According to a search for hops corrected in HSE06 (with a learned potential, which alone relaxed some or all structures), monoclinic LuWO4 [P2/c] has a migration barrier for interstitial Cu along the easiest path, by HSE06 of 0.648 eV.

At the DFT (r2SCAN) level, orthorhombic Ca2Zn5Si [Cmcm] shows a volume of 18.9 Å³/atom.

At the DFT (r2SCAN) level, a S interstitial in ilmenite-type lithium metaniobate shows a binding energy of one added S atom of -2.94 eV, a volume that one added S atom takes up of 22.2 Å³ and a change of the cell's net moment with one S atom added of 0.00 μB.

At the DFT (PBEsol) level, the (10-17) surface of Hf2Nb2C3 [R-3m] shows a surface energy of 2.19 J/m2.

According to DFT (r2SCAN), a (10-1)-oriented surface of triclinic SrFe2(P2O7)2 [P-1] (remark: may be polar) has a surface energy of 1.00 J/m2.

According to DFT (r2SCAN), orthorhombic Zr2Cd3In3 [Pmmm] has a density of 8.39 g/cm³, an energy above competing phases of -13 meV/atom, a cohesive energy of 3.04 eV/atom and a states at Fermi level of 0.29 per eV per atom.

At the DFT (r2SCAN) level, a (112)-oriented surface of tetragonal dipotassium acetylide (K2C2) [I41/acd] shows an ionization energy of 3.53 eV.

According to the study of a defect in DD-RSH-CAM (with r2SCAN's lattice and size correction), a Ni interstitial in 4H-carborundum has a defect's donor level by DD-RSH-CAM, below the conduction-band bottom of 1.65 eV.